## Ag2Ga2Zn3 in C2/m, monoclinic
r2SCAN results
d_NN(Zn–Zn): 2.65 Å
closest Ag–Ga contact distance: 2.68 Å

## FMnS5 in P1, triclinic
r²SCAN+rVV10 results
d_NN(S–S): 2.00 Å
closest Mn–F contact distance: 2.10 Å

## HfK2N4U in P2/m, monoclinic
r2SCAN results
closest U–N contact distance: 2.14 Å
closest Hf–N contact distance: 2.20 Å
closest K–N contact distance: 2.86 Å

## Au8BiCa3 in R3m, rhombohedral
r2SCAN results
d_NN(Au–Au): 2.77 Å
closest Ca–Au contact distance: 3.16 Å
closest Au–Bi contact distance: 3.28 Å

## Zr3VZn8 in R3m
r2SCAN results
d_NN(Zn–Zn): 2.55 Å
closest Zr–Zn contact distance: 2.95 Å
closest V–Zn contact distance: 2.98 Å

## Fe2MoTa3 in P4/mmm, tetragonal
r2SCAN results
closest Ta–Fe contact distance: 2.66 Å
closest Ta–Mo contact distance: 2.73 Å

## Ag5SeTe2 in C2/c, monoclinic
r²SCAN+rVV10 results
closest Ag–Se contact distance: 2.55 Å
closest Ag–Te contact distance: 2.73 Å

## CaGe in Cmcm
r2SCAN results
d_NN(Ge–Ge): 2.54 Å
closest Ca–Ge contact distance: 3.10 Å

## Ba2GeRh2Si in P4mm, tetragonal
r²SCAN+rVV10 results
closest Rh–Si contact distance: 2.36 Å
closest Rh–Ge contact distance: 2.46 Å
closest Ba–Ge contact distance: 3.33 Å
closest Ba–Si contact distance: 3.38 Å

## NiRbS3U in Cmcm, orthorhombic
r2SCAN results
closest Ni–S contact distance: 2.27 Å
closest U–S contact distance: 2.67 Å
closest Rb–S contact distance: 3.37 Å

## Ni2WZn in P4/mmm, tetragonal
r2SCAN results
closest Ni–Zn contact distance: 2.51 Å
closest W–Ni contact distance: 2.62 Å

## Ge2La2Sn in P4/mbm, tetragonal
r2SCAN results
d_NN(Ge–Ge): 2.53 Å
closest Sn–Ge contact distance: 3.09 Å
closest La–Ge contact distance: 3.15 Å

## FeGeMg in P4/nmm, tetragonal
r2SCAN results
closest Fe–Ge contact distance: 2.51 Å
closest Mg–Ge contact distance: 2.75 Å

## FS2SbSr in P-1, triclinic
r²SCAN+rVV10 results
closest Sb–S contact distance: 2.38 Å
closest Sr–F contact distance: 2.49 Å

## Ni3Pr in R-3m, rhombohedral
r2SCAN results
d_NN(Ni–Ni): 2.43 Å
closest Pr–Ni contact distance: 2.90 Å

## K2O2SeTi in C2/c, monoclinic
r2SCAN results
closest Ti–O contact distance: 1.85 Å
closest Ti–Se contact distance: 2.45 Å
closest K–O contact distance: 2.77 Å

## CuSbTe2 (copper antimony ditelluride) in Pna21, orthorhombic
r²SCAN+rVV10 results
closest Cu–Te contact distance: 2.55 Å
closest Sb–Te contact distance: 2.84 Å

## O6Se2SrTl2 in C2/m, monoclinic
r²SCAN+rVV10 results
closest Se–O contact distance: 1.69 Å
closest Sr–O contact distance: 2.49 Å
closest Tl–O contact distance: 2.62 Å

## Sc2FeCo3 in P63/mmc
r2SCAN results
d_NN(Co–Co): 2.43 Å
closest Fe–Co contact distance: 2.46 Å
closest Sc–Co contact distance: 2.83 Å

## AuCu3-type Tl3U
r2SCAN results
closest U–Tl contact distance: 3.36 Å

## Ni2TeSe in Cm
r2SCAN results
closest Ni–Se contact distance: 2.26 Å
closest Ni–Te contact distance: 2.44 Å

## GaRhF6 in R-3
r2SCAN results
closest Ga–F contact distance: 1.89 Å
closest Rh–F contact distance: 1.98 Å

## C10H6Br2Cl2CuI2N2 in C2/c, monoclinic
r²SCAN+rVV10 results
closest C–H contact distance: 1.08 Å
closest C–N contact distance: 1.34 Å
d_NN(C–C): 1.38 Å
closest C–Br contact distance: 1.88 Å
closest Cu–N contact distance: 2.00 Å
closest C–I contact distance: 2.09 Å

## C12H14CdCl2N2 in P21/c, monoclinic
r²SCAN+rVV10 results
closest H–C contact distance: 1.08 Å
closest N–C contact distance: 1.34 Å
d_NN(C–C): 1.38 Å
closest N–Cd contact distance: 2.36 Å
closest H–Cl contact distance: 2.55 Å

## MoCr5Rh6 in P2/m
r2SCAN results
d_NN(Cr–Cr): 2.63 Å
closest Cr–Rh contact distance: 2.65 Å
closest Mo–Rh contact distance: 2.65 Å

## Mg2PtBi in P4/mmm
r2SCAN results
closest Mg–Pt contact distance: 2.74 Å
d_NN(Bi–Bi): 3.25 Å

## Cu2FeGaO4 in P-3m1
r²SCAN+U results
closest Cu–O contact distance: 1.83 Å
closest Ga–O contact distance: 2.00 Å
closest Fe–O contact distance: 2.02 Å

## AgCl12Cu5 in P-1, triclinic
r²SCAN+U+rVV10 results
closest Cu–Cl contact distance: 2.26 Å
closest Ag–Cl contact distance: 2.45 Å

## GeSiTi in C2/c, monoclinic
r2SCAN results
d_NN(Si–Si): 2.56 Å
closest Ti–Ge contact distance: 2.58 Å

## CFeGeMn2 in C2/m, monoclinic
r2SCAN results
closest Fe–C contact distance: 1.93 Å
closest Mn–C contact distance: 2.00 Å
closest Mn–Ge contact distance: 2.70 Å

## NiY6Zn5 in Cmmm, orthorhombic
r2SCAN results
closest Y–Ni contact distance: 2.99 Å
closest Y–Zn contact distance: 3.02 Å

## Yb2NpO6 in P42/mnm
r²SCAN+U results
closest Np–O contact distance: 2.07 Å
closest Yb–O contact distance: 2.22 Å